We ran r2SCAN+rVV10 on As₂Se₃ (arsenic selenide) [Pnma] (remark: doubtful: it includes the strain energy of another functional's geometry) and found that its formation energy is -0.10 eV per atom. In experiments on As2Se3 (phase not stated), the formation enthalpy is -102.51 kJ/mol (single crystal, 298.15 K).
When a sheet of Pt5Se9Te [Cm] (1 layer) is calculated with BEEF-vdW (remark: doubtful: it includes the strain energy of another functional's geometry), the formation energy is -0.27 eV per atom.
We ran r2SCAN meta-GGA on Ru₇TiTa₄ [P3m1] and found that its formation energy is -0.17 eV per atom.
We ran HSE06 hybrid DFT on Ni₃Se₄O₁₀Cl₂ [C2/m] (remark: not the ground state) and found that its formation energy is -0.99 eV per atom.
We ran DFT (PBEsol) on SnCr₂Ag₂S₆ [C2/m] and found that its formation energy is -0.44 eV per atom.
When Al₃PtTiTa [P6₃mc] is calculated with revTPSS, the formation energy is -0.63 eV per atom.
We ran r2SCAN+SOC on PdCuIn4 [I422] (remark: doubtful: it includes the strain energy of another functional's geometry) and found that its formation energy is -0.24 eV per atom.
We ran DFT-LDA on In₃Sc₆Cd₂Mg [C2/m] (remark: doubtful: it includes the strain energy of another functional's geometry) and found that its formation energy is -0.41 eV per atom.